1. AsBrS(20-1) slab (P21/c): r2SCAN+rVV10 surface energy 0.19 J/m2